DFT results

[BEEF-vdW] monoclinic Ag2CO3, uniaxially strained by +1.5% along [100], zero transverse strain (remark: doubtful): hole mass (harmonic mean over directions) = 1.286 m_e
[DFT-PBEsol] cubic HfNi4Au (F-43m): Poisson's ratio (Hill average) = 0.298, longitudinal speed of sound in a polycrystal = 5.124 km/s, transverse speed of sound in a polycrystal = 2.748 km/s, elastic Debye temperature = 392.0 K
[DFT-PBEsol] monoclinic Sb2AsTe (C2/m), P2/m chemical order, 50% hetero-pairs: density = 6.856 g/cm³, mean distance to the nearest neighbour = 2.952 Å
[DFT-PBEsol] tetragonal Mn7Os (I4/mmm): volume = 11 Å³ per atom
[DFT-r2SCAN] orthorhombic Pb4SSeTe2 (Fmmm): computed band gap = 0.6 eV
[DFT-HSE06] tetragonal Sc2ZrPd (P4/mmm): formation energy = -0.5 eV per atom
[WC] tetragonal SnCd3Se4 (I4/mmm), (001) biaxial strain, ε = -3%: density of states within about 0.2 eV of the Fermi level = 0.176 states/eV per atom
[GLLB-SC] triclinic C8H26Al2N4 (P-1), external pressure of 3 GPa: computed band gap = 6.6 eV
[RPA@r²SCAN] orthorhombic ZnSiO3 (Amm2) (remark: doubtful: it includes the strain energy of another functional's geometry): formation energy = -2.4 eV per atom [experimental value: ZnSiO3 (phase not stated): formation enthalpy = -1260 kJ/mol (298 K)]
[DFT-r2SCAN] tetragonal MgCdO2 (P4/nmm): volume = 11 Å³ per atom
[M06] C6H16O14 (P-1), at 2 GPa: computed smallest direct gap = 7.983 eV
[DFT-r2SCAN] orthorhombic AlGaNAs (Pmm2), Pmm2 chemical order, 67% hetero-pairs: lattice constant a = 3.540 Å, lattice constant b = 3.624 Å, lattice constant c = 15.02 Å, density = 4.799 g/cm³, mean distance to the nearest neighbour = 2.097 Å
[ωB97X] monoclinic AsSe2 (C2/m): computed smallest direct gap = 5.753 eV
[DFT-r2SCAN] Cd5Li4 (I4/mmm) (remark: doubtful): density of states within about 0.2 eV of the Fermi level = 0.280 states/eV per atom
[r²SCAN+SOC] hexagonal Pd5AuSn3 (P6_3/mcm), external pressure of 2.5 GPa: density of states within about 0.4 eV of the Fermi level = 0.310 states/eV per atom
[DFT-PBEsol] tetragonal CaCrO2 (P4/mmm) (remark: not the ground state): formation energy = -2.2 eV per atom
[MVS] K2SrZn2S4 (C2/m): computed smallest direct gap = 3.330 eV
[MACE-MPA-0 (machine-learned potential)] Ga3In2SbN3As3 (P31m): formation energy = 0.0 eV per atom
[N12] monoclinic Cs4TiO4 (C2/m) (remark: doubtful): hole mass (harmonic mean over directions) = 6.321 m_e
[AM05] tetragonal Bi2VAsO8 (I-4): formation energy = -1.6 eV per atom
[DFT-r2SCAN] monoclinic Ag2CdGeSe3Te (Cm): volume = 28 Å³ per atom
[r²SCAN+rVV10] orthorhombic GeSe, uniaxially strained by +1.5% along [010], zero transverse strain: mean electron effective mass = 0.26 electron masses
[BEEF-vdW] orthorhombic Ta2Ni5Pd5 (Pmmm), -1% uniaxial deformation along [010]: volume = 14 Å³ per atom
[HISS] monoclinic Mo4Ru6CoNi (Cm), +1.5% uniaxial deformation along [001]: density of states within about 0.4 eV of the Fermi level = 0.687 states/eV per atom